- Nb2WGe6 (space group C222): mBEEF formation energy -0.22 eV per atom
- Y2PtSi (space group P2_1/m): r²SCAN+SOC (remark: doubtful: it includes the strain energy of another functional's geometry) formation energy -1.13 eV per atom
- ZrGeO4 (space group I4_1/amd): AM05 (remark: doubtful: it includes the strain energy of another functional's geometry) formation energy -2.50 eV per atom
- CuP4 (space group P2_1/c): WC (remark: doubtful: it includes the strain energy of another functional's geometry) formation energy -0.03 eV per atom
- Y5ZrSb6 (space group C2/m): GGA-PBEsol formation energy -1.11 eV per atom
- Hg6SeSTe4 (space group Cm): GGA-PBEsol formation energy -0.13 eV per atom
- Hf3Ni2Si2Ge2 (space group Cm): TM (remark: doubtful: it includes the strain energy of another functional's geometry) formation energy -0.78 eV per atom
- ScZrZn2 (space group Cmcm): LDA (remark: doubtful: it includes the strain energy of another functional's geometry) formation energy -0.32 eV per atom
- Nb5Pd4Au (space group P4/mmm): GAM (remark: doubtful: it includes the strain energy of another functional's geometry) formation energy -0.08 eV per atom
- CaYSeS (space group R3m): r²SCAN+rVV10 formation energy -2.31 eV per atom
- AlInGa4SeS5 (space group Cm): LDA (remark: doubtful: it includes the strain energy of another functional's geometry) formation energy -0.73 eV per atom
- AgZn2AlS4 (space group I-42m): LDA formation energy -0.86 eV per atom
- HfPtNiZn (space group F-43m): GGA-PBEsol formation energy -0.65 eV per atom
- Ce2Ni2Al3Si5 (space group Cm): HSE06 formation energy -0.54 eV per atom
- La3Ag3Ga6AlIn2 (space group F222): optPBE-vdW formation energy -0.48 eV per atom
- Np4O4IBr3 (space group I4mm): rev-vdW-DF2 formation energy -2.39 eV per atom
- Al3In2As2Sb3 (space group Cm): r²SCAN+rVV10 (remark: doubtful: it includes the strain energy of another functional's geometry) formation energy -0.31 eV per atom
- RbH2SeI (space group Pmma): GGA-PBEsol formation energy -0.65 eV per atom
- BaCaPtAl (space group R3m): GGA-PBEsol formation energy -0.60 eV per atom
- Ta2CoAl3 (space group P63/mmc): GGA-PBEsol formation energy -0.42 eV per atom
- SrCo2Ga2 (space group P4/nmm): HSE06 (remark: doubtful: it includes the strain energy of another functional's geometry) formation energy 0.13 eV per atom
- La2Ni2O5 (space group C2/c): GGA-PBEsol (remark: doubtful) formation energy -2.27 eV per atom
- Zr5BN4 (space group I4/m): PET-MAD-S 1.6 (machine-learned potential) formation energy -1.75 eV per atom
- Zn3Al3Ga2 (space group R-3m): r²SCAN+D3(BJ) (remark: doubtful: it includes the strain energy of another functional's geometry) formation energy 0.07 eV per atom